Q: What does transition-state theory on optB88-vdW//r2SCAN+rVV10 (no better than guessing on published processes) give for the initial uptake of bis(N,N'-diisopropylacetamidinato)manganese with no inhibitor on TiN(100) (bare) versus OH-terminated a-SiO₂ at 4.1 per nm² (P_prec = 10 Pa) (remark: r2SCAN+rVV10 missed its lab check on sticking probabilities; first steps on ideal surfaces, not a film's selectivity; one patch of a glass that a learned potential made; the slab has a lower form; this approach missed its lab check on selectivity; uptake on SiO2 may be too high; uptake on TiN(100) may be too high)?
A: The log10 of the uptake rate on TiN(100) over that on SiO2 (150 °C) is 0.0, the log10 of the uptake rate on TiN(100) over that on SiO2 (250 °C) is 0.0 and the log10 of the uptake rate on TiN(100) over that on SiO2 (350 °C) is 0.0.

Task: estimate the HSE06-D3(BJ)//r2SCAN+rVV10 result for MoCl5 adsorbed on a full inhibitor layer of phenol (bound by phenol → C6H5O* + H*; 1.7 per nm²) on amorphous Si₃N₄ with surface densities of 4.3 NH₂ and 4.3 NH per nm² (1.16 nm² supercell) (remark: not checked against measurements; one patch of a glass that a learned potential made; the slab has a lower form).
Answer: molecular adsorption energy (negative if bound) -1.73 eV

Task: estimate the r2SCAN+rVV10 result for the reaction O-H* + RuCpEt(CO)2 → O-Ru(C5H5)(CO)2* + C2H6 (RuCpEt(CO)2 = dicarbonyl(cyclopentadienyl)(ethyl)ruthenium) at a full inhibitor layer of acetic acid (bound by AcOH + OH* → C2H3O2* + H2O; 3.4 per nm²), less one molecule per cell, on a-SiO₂ (4.1 OH/nm²) (1.45 nm² supercell) (remark: not checked against measurements; one patch of a glass that a learned potential made; the slab has a lower form).
Answer: transition-state energy (relative to the separated reactants) 0.97 eV, activation barrier (from the adsorbed state) 1.71 eV, shift of the transition-state energy by the inhibitor (inhibited less uninhibited surface, each at its best site) 0.85 eV, reaction energy (from the separated reactants to the adsorbed products) -0.69 eV and reaction energy (from the separated reactants to the separated products) -0.39 eV

Q: What does r2SCAN+rVV10 give for HfCl4 adsorbed on a full inhibitor layer of (dimethylamino)trimethylsilane (bound by SiMe3(NMe2) + H* → SiC3H9* + C2H7N; 3.3 per nm²), less one molecule per cell, on Si0.5Ge0.5(100), with OH on each dimer's Si and H on its Ge, on alternate sides of the row (1.22 nm² cell) (remark: not checked against measurements; one random arrangement of the alloy)?
A: The molecular adsorption energy (negative if bound) is -1.10 eV.